Computed values

CH4 adsorbate on a clean bixbyite Y2O3(111) slab, molecular adsorbate, areal density 0.52 nm⁻² by rev-vdW-DF2//r²SCAN+rVV10 → binding energy to the surface (negative if bound) -0.27 eV
HfCl4 on the (101) surface of α-cristobalite SiO2 carrying 4.9 Cl atoms per nm², molecular adsorbate, areal density 0.61 nm⁻² by HSE06-D3//r²SCAN+rVV10 (remark: not checked against measurements) → binding energy to the surface (negative if bound) -0.50 eV
atomic H adsorbed on fluorinated monoclinic HfO2(-111), with 18.3 F per nm², adsorbate density 0.76 nm^-2 by ωB97M-V//r²SCAN+rVV10 (remark: not checked against measurements; the surface is metastable, as it has a lower form; a bond of the surface opens) → binding energy to the surface (negative if bound) -0.43 eV, Ead referenced to 0.5 H2 1.92 eV
O2 on a β-Si3N4(0001) substrate with NH2 and NH areal densities of 6.0 and 6.0 nm⁻², respectively, molecular adsorbate, areal density 0.67 nm⁻² by RPBE-D3//r²SCAN+rVV10 (remark: not checked against measurements) → binding energy to the surface (negative if bound) -0.10 eV
hexafluorobutadiene adsorbed on hydroxylated α-Al2O3(0001), with 15.3 bridging OH per nm², molecular adsorbate, areal density 0.73 nm⁻² by r²SCAN+rVV10 (remark: not checked against measurements) → binding energy to the surface (negative if bound) -0.70 eV
C6H6/Rh(111) by optB88-vdW//rev-vdW-DF2 (remark: the same calculation in rev-vdW-DF2 missed its lab check; some starts fell apart, so it may be short-lived) → ΔE_ads (negative for stable adsorption) -2.21 eV, formation energy relative to CH4(g) and H2(g) 4.07 eV
CO2/Mo(321) by optB88-vdW//rev-vdW-DF2 (remark: the same calculation in rev-vdW-DF2 missed its lab check) → ΔE_ads (negative for stable adsorption) -2.05 eV, E_form (ref. H2O(g), CH4(g), H2(g)) -0.18 eV
SiH4 adsorbed on Si(100)-(2×1) with one NH2 and one H per dimer, all NH2 on the same side of the row, molecular adsorbate, areal density 0.85 nm⁻² by RPA@PBEsol//r²SCAN+rVV10 (remark: not checked against measurements) → binding energy to the surface (negative if bound) -0.13 eV
cyclo[CH2CH2CH2CHCH] adsorbed on Si-terminated C54-TiSi2(111) by rev-vdW-DF2 (remark: this method missed its lab check) → ΔE_ads (negative for stable adsorption) -0.78 eV, formation energy relative to CH4(g) and H2(g) 4.03 eV
SiH3N(CH3)2 adsorbed on Si-terminated MnP-type RhSi(011) (axes b < a < c) by r²SCAN+rVV10//rev-vdW-DF2 (remark: the same calculation in rev-vdW-DF2 missed its lab check; some starts fell apart, so it may be short-lived) → ΔE_ads (negative for stable adsorption) -1.98 eV, ΔEf [CH4(g)/NH3(g)/SiH4(g)/H2(g) reference] -0.13 eV
adsorbed Ni(CH2CHCH2)2 on Si-terminated NiSi2(111) by rev-vdW-DF2 (remark: this method missed its lab check) → ΔE_ads (negative for stable adsorption) -2.90 eV, formation energy, ΔE_form, using solid Ni, CH4 gas and H2 gas as references 4.41 eV
Ti(OMe)4 adsorbed on Si0.5Ge0.5(100)-(2×1), with one H on each dimer atom, coverage 0.82 per nm², intact by rev-vdW-DF2//r²SCAN+rVV10 (remark: not checked against measurements; one random arrangement of the alloy; counts from the monomer, though the vapour can be largely dimers) → binding energy to the surface (negative if bound) -0.48 eV
CH2F2/Ir(211) by optB88-vdW//rev-vdW-DF2 (remark: the same calculation in rev-vdW-DF2 missed its lab check) → ΔE_ads (negative for stable adsorption) -0.34 eV, E_form (ref. HF(g), CH4(g), H2(g)) 1.31 eV
Br2 adsorbed on hydroxylated anatase TiO2(001), with 4.7 terminal OH per nm², coverage 0.78 per nm², intact by HSE06-D3//r²SCAN+rVV10 (remark: not checked against measurements; the real surface's reconstruction is left out) → binding energy to the surface (negative if bound) -0.43 eV
atomic H adsorbed on hydroxylated monoclinic ZrO2(-111), with 2.3 terminal OH, 2.3 bridging OH and 2.3 H2O per nm², adsorbate density 0.75 nm^-2 by ωB97M-V//r²SCAN+rVV10 (remark: not checked against measurements) → binding energy to the surface (negative if bound) -0.77 eV, Ead referenced to 0.5 H2 1.58 eV
CO2 adsorbed on Si-terminated tetragonal WSi2(112) by rev-vdW-DF2 (remark: this method missed its lab check) → ΔE_ads (negative for stable adsorption) -0.99 eV, E_form (ref. H2O(g), CH4(g), H2(g)) 0.99 eV
SiH3(NiPr2) on an initially clean, non-crystalline InGaZnO4 surface, molecular adsorbate, areal density 0.86 nm⁻² by r²SCAN+rVV10 (remark: not checked against measurements; partly dissociated, with a bond stretched by over 18%; one small patch, and a learned potential made the glass; at best metastable, as a reacted form is lower in r2SCAN+rVV10; a bond of the surface opens) → binding energy to the surface (negative if bound) -1.79 eV
AlMe2Cl adsorbed on bare CoSi2(111), ending in a Si-Co-Si trilayer, molecular adsorbate, areal density 0.91 nm⁻² by r²SCAN+rVV10 (remark: not checked against measurements; counts from the monomer, though the vapour can be largely dimers; at best metastable, as a reacted form is lower in r2SCAN+rVV10) → binding energy to the surface (negative if bound) -1.40 eV
AlH(N(CH3)2)2 on the Al/Ni-terminated NiAl(110) surface by RPBE//rev-vdW-DF2 (remark: the same calculation in rev-vdW-DF2 missed its lab check) → ΔE_ads (negative for stable adsorption) -1.17 eV, formation energy ΔEf with respect to solid aluminum and gaseous CH4, NH3 and H2 3.38 eV
SiH2F2 adsorbed at the (011) face of PtSi with Si termination (axis convention b < a < c) by r²SCAN+rVV10//rev-vdW-DF2 (remark: the same calculation in rev-vdW-DF2 missed its lab check) → ΔE_ads (negative for stable adsorption) -0.28 eV, E_form (ref. HF(g), SiH4(g), H2(g)) -2.88 eV
NEt3 adsorbed on 4H-SiC(0001), with one OH on each top Si atom, molecular adsorbate, areal density 1.02 nm⁻² by r²SCAN+rVV10 (remark: not checked against measurements; an idealized termination) → binding energy to the surface (negative if bound) -0.62 eV
PH3 adsorbed on the clean Cu(111) surface, molecular adsorbate, areal density 1.14 nm⁻² by RPBE (remark: the same calculation in r2SCAN+rVV10 missed its lab check) → binding energy to the surface (negative if bound) -0.31 eV
MeCHO adsorbed on bare monoclinic WO3(001), molecular adsorbate, areal density 0.92 nm⁻² by RPBE-D3//r²SCAN+rVV10 → binding energy to the surface (negative if bound) -0.79 eV
ZnMe2 adsorbed on hydroxylated wurtzite ZnO(0001), with 5.6 bridging OH per nm², molecular adsorbate, areal density 0.92 nm⁻² by RPBE-D3//r²SCAN+rVV10 (remark: not checked against measurements; the slab has an unscreened polarization field; at best metastable, as a reacted form is lower in r2SCAN+rVV10; a bond of the surface opens) → binding energy to the surface (negative if bound) -0.83 eV
N2* on Co/Si-terminated CoSi(100) with Si* preadsorbed at 15.4 nm⁻², cell cross-section 1.17 nm^2 by RPBE//rev-vdW-DF2 (remark: the same calculation in rev-vdW-DF2 missed its lab check on clean surfaces) → ΔE_ads (negative for stable adsorption) 0.07 eV
HF on the Mo/Si-terminated (110) surface of tetragonal MoSi2 by r²SCAN+rVV10//rev-vdW-DF2 (remark: the same calculation in rev-vdW-DF2 missed its lab check) → ΔE_ads (negative for stable adsorption) -0.46 eV
EtOH adsorbed on Ge(100)-(2×1), with one H on each dimer atom, coverage 0.78 per nm², intact by r²SCAN+rVV10 (remark: not checked against measurements) → binding energy to the surface (negative if bound) -0.35 eV
HCHO/Ni(111) by r²SCAN+rVV10//rev-vdW-DF2 (remark: the same calculation in rev-vdW-DF2 missed its lab check) → ΔE_ads (negative for stable adsorption) -1.30 eV, E_form (ref. CH4(g), H2O(g), H2(g)) 1.31 eV
atomic F adsorbed on Al-terminated θ-CuAl2(001) by r²SCAN+rVV10//rev-vdW-DF2 (remark: the same calculation in rev-vdW-DF2 missed its lab check) → ΔE_ads (negative for stable adsorption) -5.46 eV, formation energy relative to HF(g) and H2(g) -1.78 eV
SiH4 adsorbed on bare GaSb(110), coverage 0.63 per nm², intact by HSE06-D3//r²SCAN+rVV10 (remark: the same calculation in r2SCAN+rVV10 missed its lab check) → binding energy to the surface (negative if bound) -0.45 eV
WCl5 adsorbed on bare NiSi(010), in the setting Pnma, whose b is the shortest axis, coverage 0.89 per nm², intact by rev-vdW-DF2 (remark: not checked against measurements; may include a relaxation of the slab itself; the thin slab distorts; the surface is metastable, as it has a lower form; at best metastable, as a reacted form is lower in r2SCAN+rVV10) → binding energy to the surface (negative if bound) -3.13 eV
cyclo[C(CH2CH3)(SiCl3)CHCHCHCH] on the Si termination of IrSi(011) (axis setting b < a < c) by rev-vdW-DF2 (remark: this method missed its lab check) → ΔE_ads (negative for stable adsorption) -1.86 eV, ΔEf [CH4(g)/SiH4(g)/HCl(g)/H2(g) reference] 2.79 eV